Computed values

barium orthothiophosphate (Ba₃P₂S₈) (P2₁/c)
functional: r2SCAN+rVV10
computed band-gap energy: 2.5 eV

potassium cobalt formate (KCo(HCO₂)₃) (C2/c)
functional: r2SCAN+U
shear modulus μ: 15.3 GPa
E: 39.1 GPa
Poisson's ratio: 0.28
density: 2.36 g/cm^3
bulk modulus (K): 26.0 GPa
universal elastic anisotropy (A_U): 1.2

Zr₂AgSn (P4/mmm)
functional: r2SCAN
Zr–Ag nearest-neighbor distance: 3.08 angstrom
Zr–Sn nearest-neighbor distance: 3.08 angstrom

V2Ni13 (P-1)
functional: r2SCAN
density of states at the Fermi level: 0.99 per eV per atom

Pd₅Ga₂Ge (Pbam)
functional: r2SCAN
EFG V_zz (Ga): 5.89 ×10²¹ V/m²
η of the EFG at Ga: 0.12
magnitude of e²qQ/h at the Ga site: 24.4 MHz
highest nuclear quadrupole resonance frequency of gallium: 12.2 MHz
EFG V_zz (Ge): 7.98 ×10²¹ V/m²
η of the EFG at Ge: 0.30

NdCoSi (P4/nmm)
functional: r2SCAN
remark: 4f moments left out
normalized volume derivative of the magnetic moment, (V/M)(dM/dV): 0.46
bulk modulus (K): 63.2 GPa

LuSeBr (Pmmn)
functional: r2SCAN+rVV10
in-plane electron effective mass: 0.66 m₀
electron DOS mass m_de: 1.1 m₀
conduction band effective density of states N_c at 300 K: 2.8e+19 cm⁻³
energy separation between the two lowest conduction bands: 0.00 eV
hole mass: 0.68 m₀
in-plane hole effective mass m*_h,∥: 0.45 m₀

corundum-type In2O3 (R-3c)
functional: r2SCAN + spin-orbit coupling
spin-orbit-induced spin splitting in the valence band: 0.00 meV
α (VB spin splitting): 0.00 eV Å
SOC-induced conduction-band spin splitting: 0.00 meV
conduction-band spin-splitting coefficient α: 0.00 eV Å